Simulation summary

With r2SCAN+rVV10, we obtain for a free-standing (110) film of 8 cation layers cut from monoclinic (P21/c) ZrO2 (at -3% biaxial strain, bare) (remark: not checked against measurements) an in-plane stress along the cell's 5.13 Å edge (of the equally strained bulk crystal, positive if tensile) of -7.01 GPa, an in-plane stress perpendicular to the cell's 5.13 Å edge (of the equally strained bulk crystal, positive if tensile) of -13.47 GPa, an in-plane shear stress magnitude along the cell's 5.13 Å edge (of the equally strained bulk crystal) of 0.85 GPa, a surface stress along the cell's 5.13 Å edge (positive if tensile) of -4.12 N/m, a surface stress perpendicular to the cell's 5.13 Å edge (positive if tensile) of 0.49 N/m and a magnitude of the shear surface stress along the cell's 5.13 Å edge of 0.71 N/m.

With PBEsol on r2SCAN geometries, we obtain for slip by [001] on (100) in NiAl (space group Pm-3m) (remark: not checked against measurements) a unstable stacking fault energy (relaxed only along the normal) of 1528 mJ/m².

Calculations on ZrO2 (polar orthorhombic Pca2₁) doped with Ca on 3.12% of the cation sublattice and charge-balanced by vacancies on 1.56% of O sites (biaxially strained (0%) (001) film, single Zr31CaO63 SQS, coherent polarization reversal by exchange of the polar and nonpolar spacer layers) with r2SCAN+rVV10 yield a mean travel of the anions relative to the cations of 0.537 Å and an effective charge of an anion over its travel of -1.98 e.

Calculations on H2 adsorbate on Al3Ti(110), Al-terminated with rev-vdW-DF2 yield a zero-point energy change on adsorption of 0.03 eV, a net Bader charge on the adsorbate of -0.02 e, a work function change on adsorption (one adsorbate per 1.4 nm²) of -0.02 eV and a highest harmonic wavenumber of the adsorbate of 4261 cm-1.